Q: What does PBE+D3(BJ) give for a Mg_{Al} center (site 5 of 6) in Al6PAs5 (Pm) (1 in every 12 substituted) (remark: doubtful: it includes the strain energy of another functional's geometry)?
A: The substitution energy E_sub is 0.9 eV.

Q: What does PBE give for an Al_{Ti} center in ordered Zr0.5Ti0.5Te2 (P2/m) (1 in every 4 substituted) (remark: doubtful: it includes the strain energy of another functional's geometry)?
A: The substitution energy E_sub is 1.5 eV.

Q: What does PBE+D3(BJ) give for a Li_{Na} center in rocksalt NaBr (Fm-3m) (1 in every 16 substituted) (remark: doubtful: it includes the strain energy of another functional's geometry)?
A: The substitution energy E_sub is 0.2 eV.

Q: What does r²SCAN give for Au substituting for Ru (next to 5 Pd, 3 Re and 4 Ru) in Re2Ru3Pd3 (P-1) (1 in 12) (remark: doubtful: it includes the strain energy of another functional's geometry)?
A: The substitution energy E_sub is 0.3 eV.

Q: What does MACE-MPA-0 (machine-learned potential) give for a Mn_{Cr} center in NaCl-type CrTe (1 in every 16 substituted)?
A: The substitution energy E_sub is -0.2 eV.

Q: What does r²SCAN give for an As_{Si} center in Y2AlSi2 (C2/m) (1 in every 14 substituted)?
A: The substitution energy E_sub is -0.9 eV.

Q: What does PET-OMat-S (machine-learned potential) give for a vanadium-for-Hf substitution in HfAu2 (I4/mmm) (1 in every 9 substituted)?
A: The substitution energy E_sub is 1.5 eV.

Task: estimate the SevenNet-l3i5 (machine-learned potential) result for a N_{O} center (next to 2 Ti) in Ba3ZrTi2O9 (Cmm2) (1 in every 18 substituted).
Answer: substitution energy E_sub 5.0 eV

Q: What does PBEsol give for Hf substituting for V in V (Im-3m) (1 in 32) (remark: doubtful: it includes the strain energy of another functional's geometry)?
A: The substitution energy E_sub is 0.8 eV.

Q: What does PBEsol give for P substituting for Si (site 2 of 3) in NbSi3C4 (P3m1) (1 in 12)?
A: The substitution energy E_sub is 0.9 eV.

Q: What does MACE-MPA-0 (machine-learned potential) give for a Zn_{Si} center in LaAlSi (I4_1md) (1 in every 10 substituted)?
A: The substitution energy E_sub is 0.6 eV.

Task: estimate the r²SCAN result for a W_{Nb} center in TaNbCN (R3m) (1 in every 7 substituted) (remark: doubtful: it includes the strain energy of another functional's geometry).
Answer: substitution energy E_sub 1.9 eV

Q: What does PET-MAD-S 1.6 (machine-learned potential) give for a Sb_{Pb} center in PbGeO4 (Cmmm) (1 in every 4 substituted)?
A: The substitution energy E_sub is -2.2 eV.

Q: What does PBE+D3 give for a Ga_{Au} center (site 1 of 3) in Au5CuSn6 (C2/m) (1 in every 15 substituted) (remark: doubtful: it includes the strain energy of another functional's geometry)?
A: The substitution energy E_sub is 0.2 eV.

Task: estimate the SCAN result for a B_{Ge} center (site 1 of 2) in ordered Ge1.5Si1.5N4 (C2) (1 in every 6 substituted) (remark: doubtful: it includes the strain energy of another functional's geometry).
Answer: substitution energy E_sub -0.2 eV

Q: What does r²SCAN+D3(BJ) give for a P_{Se} center in SnWS3Se (P3m1) (1 in every 4 substituted)?
A: The substitution energy E_sub is 1.2 eV.

Q: What does MACE-MPA-0 (machine-learned potential) give for a Te_{Sb} center in InGa2As2Sb (P3m1) (1 in every 4 substituted)?
A: The substitution energy E_sub is -0.2 eV.

Task: estimate the LDA result for a Sb_{Te} center (site 3 of 3) in ordered MoSSe0.25Te0.75 (P3m1) (1 in every 9 substituted) (remark: doubtful: it includes the strain energy of another functional's geometry).
Answer: substitution energy E_sub 0.6 eV

Q: What does MACE-MPA-0 (machine-learned potential) give for a C_{N} center (site 2 of 4) in ordered In0.75Ga0.25N (P3m1) (1 in every 16 substituted)?
A: The substitution energy E_sub is 1.8 eV.

Q: What does PBEsol give for a Sn_{Ga} center in ordered Ga0.25Al0.75N (P-42m) (doped at 1 in 4, biaxially strained by -3% in the (001) plane)?
A: The substitution energy E_sub is 3.5 eV.

Task: estimate the PBE+D3(BJ) result for a N_{S} center in 1T-HfS2 (1 in every 18 substituted).
Answer: substitution energy E_sub 1.7 eV

Task: estimate the SevenNet-0 (machine-learned potential) result for Se substituting for Te in antifluorite Rb2Te (Fm-3m) (1 in 8).
Answer: substitution energy E_sub 0.0 eV

Task: estimate the PET-OMAD-S (machine-learned potential) result for a Pb_{In} center in CuPt-ordered In0.5Ga0.5Sb (R3m) (1 in every 7 substituted).
Answer: substitution energy E_sub 0.7 eV

Q: What does PET-OMAD-S (machine-learned potential) give for Pb substituting for Ti in Ti2SeS (Imm2) (1 in 16)?
A: The substitution energy E_sub is 4.5 eV.